Calculated properties

r²SCAN+rVV10 gives CsCuCl3 [P21/c] a density ρ of 3.63 g/cm³, a signed distance to the hull of all other phases (positive above) of 38 meV per atom and a cohesive energy (E_coh) of 3.21 eV per atom.